Formula, Symmetry, Case, Theory, Remark, Energy relative to the P-43m order [meV/atom]
Al₃InN₄, Amm2, Imm2 order, HSE06, doubtful: it includes the strain energy of another functional's geometry, 23.53